DFT results

compound	symmetry	case	method	remark	energy of formation [eV/atom]
Cu2BiAlSe4	I-42m	-	N12	-	-0.3
Sn2CuIn2	C2/m, #12	-	r²SCAN	-	0.1
SnGeSi4N8	I-4, #82	-	PET-OMat-S (machine-learned potential)	-	-0.6
Sn2GeTeSe3	P1, #1	ordered P1 structure with 46% unlike-atom pairs	GGA-PBEsol	-	-0.3
Cu2CdGeTe4	I-42m	-	r²SCAN+D3(BJ)	doubtful: it includes the strain energy of another functional's geometry	-0.2
B4PBiSb2	Pmm2	-	r²SCAN	-	0.4
HfFeCd4	F-43m, #216	-	BLYP	not the ground state; doubtful: it includes the strain energy of another functional's geometry	0.5
TaCoIrNi	Pmmm	-	r²SCAN	-	-0.4
YInOS2	P4/nmm, #129	-	MACE-MPA-0 (machine-learned potential)	-	-1.9
Ti2TaRu3	Cmmm	-	vdW-DF3-opt2	doubtful: it includes the strain energy of another functional's geometry	-0.6
La3AuO6	P2/m, #10	-	r²SCAN+rVV10	doubtful: it includes the strain energy of another functional's geometry	-3.0
MgSnO2	I4mm, #107	-	HSE06+D3(BJ)	-	-1.9
AgPd5Cd2	I4/mmm, #139	-	HSE	doubtful: it includes the strain energy of another functional's geometry	-0.4
BaAu2Bi4	Cmmm, #65	-	rMS-RPBEl	doubtful: it includes the strain energy of another functional's geometry	-0.3
FeRhAu	P4/nmm, #129	-	r²SCAN	doubtful: it relaxed to a cell whose proportions differ from the given one's by over 8%	0.0
HfPd2Te3Se3	P3m1, #156	-	WC	doubtful: it includes the strain energy of another functional's geometry	-0.5